Calculated properties

At the r²SCAN level, monoclinic Dy2O3 shows an E_form of -3.9 eV per atom. Experimentally, Dy2O3 (Ia-3) has a formation enthalpy of -445.8 kcal/mol (298 K, combustion calorimetry).
According to r2SCANh, chalcopyrite BeSiAs2 [I-42d] has a high-frequency dielectric constant ε∞ of 9.15, a lowest Γ-point optical vibrational wavenumber of 131 cm^-1 and a top of the phonon spectrum at Γ with the LO–TO correction applied of 561 cm^-1.
According to r²SCAN, Cu2Al [I4/mmm] has a magnetic moment of 0.0 Bohr magnetons per atom.
According to r²SCAN, Ta4Tc [I4/m] has a modulus of rigidity (G) of 85 GPa and a modulus of elasticity in tension of 226 GPa.
At the r²SCAN level, Ag2GeS3 [Cmc21] shows a modulus of rigidity (G) of 14 GPa and a modulus of elasticity in tension of 40 GPa.
According to r²SCAN, Zr2TaC [R-3m] has a magnetic moment of 0.0 Bohr magnetons per atom.
At the phonons at Γ and the response to a field (r2SCAN+rVV10) level, Tl2BiSbTe4 [P2/m] (temperature: 900, carriers: holes, doping: 19) shows a static dielectric constant used in AMSET of 151.7 and an effective polar phonon energy of 14 meV.
At the phonons at Γ and the response to a field (r2SCAN) level, AgCd2AlTe4 [I-42m] (temperature: 300, bands: hse06, carriers: electrons, doping: 19) shows a static dielectric constant used in AMSET of 10.3 and an effective polar phonon energy of 20 meV.
At the r2SCAN+rVV10 level, a (1 1 1)-oriented In3GaAs4 surface [P-43m] shows a surface energy γ of 0.6 J m⁻².
At the r²SCAN level, YIn3N4 [Cm] shows a κph,a (300 K, r2SCAN BTE) of 43.37 W/mK, a lattice thermal conductivity along the b axis at room temperature (BTE, r2SCAN) of 52.50 W/mK, a lattice thermal conductivity κL in the c direction at room temperature from the phonon BTE with the r2SCAN functional of 38.65 W/mK, a phonon MFP at 50% of cumulative κL at room temperature from the Boltzmann transport equation with r2SCAN of 99.9 nm, a mean κ_lat at room temperature with no phonon–isotope scattering (r2SCAN phonon BTE) of 44.66 W/mK and a Γ_4ph/Γ_total of heat-carrying phonons at room temperature (r2SCAN, BTE) of 6.0 %.
At the HSE06 level, Mg2ZnSeS2 [Cmc21] shows a calculated VBM–CBM gap of 3.8 eV.
At the r2SCAN+U+rVV10 level, TiGeO3 [R-3] shows a B0 of 49 GPa.